Task: estimate the r2SCAN+rVV10//rev-vdW-DF2 result for Ru(Me-amd)2(CO) adsorbed on Ru(10-11) (Me-amd: N,N'-dimethylacetamidinate) (remark: the same calculation in rev-vdW-DF2 missed its lab check).
Answer: energy of formation from Ru(s), CH4(g), NH3(g), H2O(g) and H2(g) 7.09 eV

Task: estimate the HSE result for the H interstitial near the interfaces of a HfO2/SiO2/Si(001) gate stack (0.2 Å on the Si side of interface 1, the top Si(001) face under SiO2, coordinated by 2 Si at charge +1 and by 1 Si at charge -1) (remark: one site in one model; this method missed its lab check).
Answer: a_iso (29Si, atom with the most spin, q = 0) -233.0 MHz

Q: What does HSE give for dual cation-doped m-ZrO2 (P21/c) with Gd on 12.5% and Ce on 6.25% of cation sites and charge-compensating vacancies on 3.12% of O sites (stress-free, Zr26Gd4Ce2O62 SQS supercell, one configuration) (remark: not checked against measurements; 4f levels left out)?
A: The calculated bandgap energy (counting any defect levels) is 3.98 eV.

Q: What does DD-RSH-CAM give for interstitial P in B4C (space group Cm) (remark: a lower state may be missing; this method missed its lab check on levels)?
A: The zero-phonon energy for hole capture at a centre of charge -1 is 2.04 eV, the reorganization energy for hole capture by the q = -1 defect is 0.21 eV, the average phonon energy for hole capture in charge state -1 is 104 meV, the lower bound on the electron–phonon coupling strength (Huang–Rhys S) for hole capture at defect charge -1 is 2.0, the classical hole capture barrier from the configuration coordinate diagram (initial charge -1) is 3.95 eV and the luminescence peak if a centre of charge -1 captures a hole radiatively is 1.83 eV.

Q: What does r2SCAN with HSE06 band edges give for Cr incorporated on the Al sublattice in α-Al2O3 (remark: this method missed its lab check on levels)?
A: The ZPL position for electron capture by a center of charge +1 is 6.14 eV, the relaxation energy for electron capture in charge state +1 is 1.10 eV, the mean phonon energy of the q → q − 1 electron-capture transition with q = +1 is 94 meV, the lower limit of the Huang-Rhys parameter for electron capture at q = +1 is 11.7, the classical CC-diagram barrier to nonradiative electron trapping by a defect of charge +1 is 5.80 eV and the PL band width W(300 K) for electron capture by the +1 state is 0.78 eV.

Task: estimate the r2SCAN+rVV10 result for MoO2Br2 adsorbed on clean Pt(111) (1.07 nm² surface unit cell) (remark: its electronic state is in doubt; the adsorbed molecule has a nearly broken bond).
Answer: d_min(Mo_molecule–Pt_surface) 2.47 Å, d_min(Br_molecule–Pt_surface) 2.45 Å, d_min(O_molecule–Pt_surface) 2.10 Å, max. Δd/d0 of the molecule's Mo-Br bonds on adsorption 23 % and q_Bader of the adsorbed molecule -0.05 e

Q: What does ωB97M-V/SMD//B3LYP-D4 give for the aqueous cleavage of the Si-H bond of Si(GeH3)3-H (a cluster model of SiGe) by HF (3 further explicit waters, etchant at 1 mol/L, associative path) (remark: this method missed its lab check)?
A: The ΔG‡ at 25 °C (maximum rise in G from the reactants or any prior minimum) is 87.1 kJ/mol, the log10 of the Eyring rate constant per bond (s⁻¹) at 25 °C and 1 M etchant is -2.5 and the log_10 of the per-bond second-order Eyring rate constant (M⁻¹ s⁻¹) at 25 °C in the dilute limit is -2.5.

Q: What does spin-polarized r2SCAN+rVV10 on geometries relaxed without spin give for a tetragonal BaTiO3(001) film (space group P4mm) between two short-circuited RuO2-terminated SrRuO3(001) electrodes (17 cation planes thick, ending in BaO, cubic perovskite SrRuO3 strained to fit the film, abrupt single-domain model, with Pb in place of all the outermost cations at its top interface, polarized toward the top interface) (remark: the same calculation in HSE06 missed its lab check; sensitive to spin)?
A: The electron Schottky barrier height with polarization pointing away from the interface is 0.95 eV, the electron Schottky barrier height with polarization pointing toward the interface is 0.27 eV, the hole barrier height for polarization directed away from the interface is 1.26 eV and the hole Schottky barrier height with polarization pointing toward the interface is 1.93 eV.

Task: estimate the r²SCAN result for amorphous indium gallium zinc oxide (In:Ga:Zn = 3:1:1 in atomic ratio) with interstitial hydrogen (remark: a learned potential made the glass; not checked against measurements; some of its traps are shallow in r2SCAN, and may ionise in a larger cell).
Answer: SD over sites of E(OH beside 2 trapped e⁻) − E(hydride) at q = -1 0.34 eV

Task: estimate the harmonic transition-state theory on optB88-vdW//rev-vdW-DF2 result for the reaction MoO2Br2* → MoO2Br* + Br* on Mo(110) precovered with 10.7 O per nm² (1.12 nm² cell) (remark: the same calculation in rev-vdW-DF2 missed its lab check on clean surfaces' barriers; the layer rearranges into a higher form than its reference, and a lower one may exist; the layer has a lower arrangement that the search missed; the barrier may be too high, as the path starts above the reactants' lowest state).
Answer: log10 kb (s⁻¹ per site, unit coverages) at 300 °C 1.7

Task: estimate the scalar-relativistic Hartree-Fock result for an isolated pair of neutral He and Sr atoms (lowest electronic state found, head-on collision, by centre-of-mass energy) (remark: not checked against measurements).
Answer: closest-approach distance at 1000 eV 0.2493 Å and closest-approach distance at 3000 eV 0.1414 Å

Task: estimate the r2SCAN+rVV10 result for layered hexagonal (held flat) Al0.67Sc0.33N with Ti on 12.5% of the cation sites and compensating vacancies on 4.17% of the cation sites (stress-free, one quasi-random Al24Sc16Ti6N48 cell) (remark: not checked against measurements).
Answer: unit-cell parameter a 3.467 Å and lattice constant c 4.286 Å

Q: What does scalar-relativistic LDA give for an isolated pair of neutral Mo and Sb atoms (lowest electronic state found, relative to the separate atoms) (remark: not checked against measurements)?
A: The energy relative to the separated atoms at R = 2.4 Å is -3.364 eV.

Q: What does HSE06 on r2SCAN geometries give for an O atom (bonded to 1 Ga and 2 Zn; 2.70 Å from the defect) at an O vacancy (charge 0; the missing O was bonded to 1 Ga and 2 Zn; nearest metals Ga at 1.4 Å, Zn at 1.6 Å, Zn at 2.2 Å, Ga at 3.1 Å and Ga at 3.5 Å) in non-crystalline Ga-Zn oxide of metal composition Ga:Zn = 1:1 (remark: such values missed their lab check; a learned potential made the glass)?
A: The ¹⁷O NMR quadrupolar coupling parameter C_Q is 4.98 MHz.

Q: What does r²SCAN give for the V_Sc–P complex in Al3Sc (space group Pm-3m) (remark: not checked against measurements)?
A: The log10 of the vacancy-to-host-atom ratio at which half of the phosphorus is trapped at 100 °C is -18.9, the log10 of the vacancy-to-host-atom ratio at which half of the phosphorus is trapped at 400 °C is -10.8 and the log10 of the vacancy-to-host-atom ratio at which half of the phosphorus is trapped at 800 °C is -7.0.

Task: estimate the transition-state theory on ωB97M-V//r2SCAN+rVV10 result for bis(2,4-dimethylpentadienyl)ruthenium adsorbed on a full inhibitor layer of acetic acid (bound by AcOH + NH2* → C2H3O2* + NH3; 4.3 per nm²), less one molecule per cell, on amorphous Si3N4 with surface densities of 4.3 NH2 and 4.3 NH per nm² (1.16 nm² surface unit cell, gas-phase pressure of 10 Pa) (remark: not checked against measurements; one patch of a glass that a learned potential made; the slab has a lower form; with estimated vibrations).
Answer: log10 of the fractional coverage of physisorbed or chemisorbed intact molecules in equilibrium with the gas at 250 °C, not counting reactions -5.6

Task: estimate the RPBE//rev-vdW-DF2 result for SiCH2CHCH2 on Co/Si-terminated CoSi2(110) (remark: the same calculation in rev-vdW-DF2 missed its lab check).
Answer: formation energy referenced to gas-phase CH4, SiH4 and H2 2.80 eV

Task: estimate the ωB97M-V//ωB97X-D3(BJ) result for dissociative electron attachment to gas-phase TiH3(SH) forming SH⁻ and TiH3 (remark: not checked against measurements).
Answer: thermodynamic energy threshold E_thr at 0 K 0.83 eV

Q: What does r2SCAN+rVV10 give for the reaction [C4H7O2]* + Ru(tmm)(CO)3 → [C4H7O2]Ru(tmm)(CO)2* + CO (Ru(tmm)(CO)3 = tricarbonyl(trimethylenemethane)ruthenium) at a full inhibitor layer of butanoic acid (bound by nPrCOOH + OH* → C4H7O2* + H2O; 3.4 per nm²) on a-SiO2 (4.1 OH/nm²) (1.45 nm² surface unit cell) (remark: an unconfirmed saddle; one patch of a glass that a learned potential made; the slab has a lower form)?
A: The transition-state Bader charge of the reacting O atom is -1.22 e, the transition-state Bader charge of the reacting Ru atom is 0.90 e and the transition-state Bader charge of the reacting C atom is 1.17 e.

Task: estimate the r2SCAN+rVV10 result for wurtzite GaN with Sc on 41.7% of the cation sites (stress-free, one quasi-random Ga28Sc20N48 cell, uniform polarization reversal through the layered hexagonal structure) (remark: not checked against measurements).
Answer: polarization switching barrier 135.2 meV per formula unit and ΔE(reversed − initial), same dopant site occupancy -1.6 meV per formula unit

Q: What does r2SCAN-D4//ωB97X-D3(BJ) give for the gas-phase reaction HN(CH3)2 + cyclo[OSiH2OSiH2OSiH2] → CH3N(CH3)SiH2OSiH2OSiH2OH (second reactant: a molecular model of a siloxane ring of three Si; surface modeled: silica) (remark: not checked against measurements)?
A: The heat of reaction ΔH at 298 K is 9.4 kJ/mol.

Q: What does G0W0 from r2SCAN + r2SCAN+rVV10 relaxation energies give for a Ru interstitial in In3AlAs4 (space group P-43m) (ordered alloy) (remark: a lower state may be missing; spin-orbit coupling matters here, and is left out; less sure for a partly filled d or f shell; not converged with the cell's size; not checked against measurements)?
A: The (2+/+) charge transition level above the VBM is 0.50 eV.

Task: estimate the harmonic transition-state theory on RPBE//rev-vdW-DF2 result for the elementary step CH2NH2* + * → CH2* + NH2* on Al-terminated Al3Ti(110).
Answer: log10 of the forward rate constant in s⁻¹ at 200 °C -0.5, log10 of the forward rate constant in s⁻¹ at 300 °C 2.0, log10 of the forward rate constant in s⁻¹ at 400 °C 3.8 and log10 kb (s⁻¹ per site, unit coverages) at 300 °C -4.4

Task: estimate the r2SCAN on r2SCAN+rVV10 geometries result for the reaction Si-C + H2 → Si-H + H-C of one molecule with one Si-C bond in amorphous hydrogenated silicon carbonitride (a-SiCN:H) containing 39 at.% hydrogen (Si36N22C28H54 model) (single site chosen for a low-energy transition state: bond length 1.92 Å, Si under attack with 2 N and 2 C neighbors, departing C with 1 H and 3 Si neighbors and angles to the bond of 93°, 102° and 146°) (remark: not checked against measurements; the glass is a bond-switching model).
Answer: reactant complex energy with respect to the isolated molecule and the empty glass -0.03 eV